Computed values

With GGA-PBE, we obtain for rhombohedral AlGa2InO6 in R3, No. 146 a mean electron mass of 0.23 electron masses.

With r²SCAN, we obtain for Sr6N2BiAs in Fm-3m a volume of 27.6 Å³ per atom.

With GGA-PBE, we obtain for CoNiGeSi in P4mm a volume of 12.3 Å³ per atom.

Calculations on Co4Cu3 in P3m1 (+4.5% shear strain between [1-100] and [11-20]) with GGA-PBEsol yield a net moment of 0.88 μB per atom.

With vdW-DF-cx, we obtain for γ-Ag3IS a hole mass (harmonic mean over directions) of 0.877 m_e.

With GGA-PBE, we obtain for monoclinic As4Ni2Sr3 in C2/c, No. 15 a lattice constant a of 8.779 Å, a lattice constant b of 17.47 Å, a lattice constant c of 6.457 Å and a β of the conventional cell of 112.3 °.

Calculations on a two-dimensional structure of BiSbSnTe4 (+3% uniaxial strain in its plane, at right angles to a shortest lattice vector, other dimensions held) with PET-OMat-S (machine-learned potential) yield an energy relative to the unstrained cell of 3.837 meV/atom and a uniaxial stress, positive in tension of 1.688 N/m.

With r²SCAN, we obtain for orthorhombic Pt2Si3V in Pmc21, No. 26 a lattice constant a of 3.475 Å, a lattice constant b of 9.093 Å, a lattice constant c of 5.427 Å, a density of 10.17 g/cm³, a mean distance to the nearest neighbour of 2.430 Å and a shortest distance from Si to its first shell of neighbours of 2.384 Å.

With GGA-PBEsol, we obtain for monoclinic Al2BN4Y in Cm, No. 8 (at 6 GPa) a computed band gap of 1.80 eV.

Calculations on monoclinic S2Se2SnTi in C2/m, No. 12 (+3% uniaxial strain along [010]) with LDA yield a computed band gap of 0.00 eV.

With LDA, we obtain for a two-dimensional structure of MoTe4W a lattice constant a of 3.482 Å, a lattice constant b of 6.032 Å, a mean distance to the nearest neighbour of 2.700 Å and a height between the outermost atoms of 3.610 Å.

With GGA-PBEsol, we obtain for CsCl-type BrRb in Pm-3m, No. 221 (+0.75% uniaxial strain along [110]) a mean electron mass of 0.31 electron masses.